Simulation summary

Q: What does r2SCAN+rVV10 give for RuTl3Br7 (space group P1, triclinic)?
A: The field gradient Vzz (Ru) is 13.1 ×10²¹ V/m², the field gradient's asymmetry (Ru) is 0.08, the quadrupole coupling size (Ru) is 145 MHz and the highest NQR line (Ru) is 43.5 MHz.

Q: What does r²SCAN give for W2Mn3Co (space group R-3m)?
A: The field gradient Vzz (W) is -6.85 ×10²¹ V/m², the field gradient's asymmetry (W) is 0.60, the field gradient Vzz (Mn) is -2.54 ×10²¹ V/m², the field gradient's asymmetry (Mn) is 0.58, the quadrupole coupling size (Mn) is 20.3 MHz and the highest NQR line (Mn) is 5.76 MHz.

Q: What does r²SCAN give for orthorhombic Ta2Bi2CaO9?
A: The field gradient Vzz (Ca) is -1.73 ×10²¹ V/m², the field gradient's asymmetry (Ca) is 0.21, the quadrupole coupling size (Ca) is 1.71 MHz, the highest NQR line (Ca) is 0.365 MHz, the field gradient Vzz (Bi) is -44.1 ×10²¹ V/m² and the field gradient's asymmetry (Bi) is 0.48.

Q: What does r²SCAN give for PtNiLa2N (space group P4/mmm, tetragonal)?
A: The field gradient Vzz (La) is -25.5 ×10²¹ V/m², the field gradient's asymmetry (La) is 0.13, the quadrupole coupling size (La) is 127 MHz, the highest NQR line (La) is 27.1 MHz, the field gradient Vzz (Ni) is -5.02 ×10²¹ V/m² and the field gradient's asymmetry (Ni) is 0.00.

Task: estimate the r²SCAN result for RhLa3Si2 (space group Pnma, orthorhombic).
Answer: field gradient Vzz (Rh) 22.3 ×10²¹ V/m² and field gradient's asymmetry (Rh) 0.25

Q: What does r2SCAN+U give for NiTi4P6O24 (space group R-3, rhombohedral)?
A: The field gradient Vzz (Ni) is 0.168 ×10²¹ V/m², the field gradient's asymmetry (Ni) is 0.00, the quadrupole coupling size (Ni) is 0.658 MHz, the highest NQR line (Ni) is 0.329 MHz, the field gradient Vzz (P) is -1.82 ×10²¹ V/m² and the field gradient's asymmetry (P) is 0.64.

Q: What does r²SCAN give for Na3PO3Se (space group R3c, rhombohedral)?
A: The field gradient Vzz (O) is 8.10 ×10²¹ V/m², the field gradient's asymmetry (O) is 0.04, the quadrupole coupling size (O) is 5.01 MHz, the highest NQR line (O) is 1.50 MHz, the field gradient Vzz (Se) is 34.7 ×10²¹ V/m² and the field gradient's asymmetry (Se) is 0.00.

Q: What does r²SCAN give for CaAu5Al (space group I-4m2)?
A: The field gradient Vzz (Ca) is 0.11 ×10²¹ V/m², the field gradient's asymmetry (Ca) is 0.00, the quadrupole coupling size (Ca) is 0.111 MHz, the highest NQR line (Ca) is 0.024 MHz, the field gradient Vzz (Al) is -1.24 ×10²¹ V/m² and the field gradient's asymmetry (Al) is 0.00.

Task: estimate the r2SCAN+rVV10 result for AmCuCsS3 (space group Cmcm, orthorhombic).
Answer: field gradient Vzz (Cs) 7.34 ×10²¹ V/m², field gradient's asymmetry (Cs) 0.71, quadrupole coupling size (Cs) 0.609 MHz, highest NQR line (Cs) 0.124 MHz, field gradient Vzz (Cu) -0.57 ×10²¹ V/m² and field gradient's asymmetry (Cu) 0.63

Q: What does r²SCAN give for Mg6CoTe2 (space group P-62m)?
A: The field gradient Vzz (Co) is 2.60 ×10²¹ V/m², the field gradient's asymmetry (Co) is 0.00, the quadrupole coupling size (Co) is 26.4 MHz, the highest NQR line (Co) is 5.67 MHz, the field gradient Vzz (Te) is -11.0 ×10²¹ V/m² and the field gradient's asymmetry (Te) is 0.00.

Task: estimate the r²SCAN result for Sn5Zn2Ca5 (space group Immm, orthorhombic).
Answer: field gradient Vzz (Zn) 2.63 ×10²¹ V/m², field gradient's asymmetry (Zn) 0.07, quadrupole coupling size (Zn) 7.77 MHz and highest NQR line (Zn) 2.33 MHz

Q: What does r2SCAN+U give for SnFeSr2O6 (space group P4/mmm, tetragonal)?
A: The field gradient Vzz (Sr) is 1.58 ×10²¹ V/m², the field gradient's asymmetry (Sr) is 0.98, the quadrupole coupling size (Sr) is 11.7 MHz, the highest NQR line (Sr) is 1.79 MHz, the field gradient Vzz (Fe) is 4.06 ×10²¹ V/m² and the field gradient's asymmetry (Fe) is 0.00.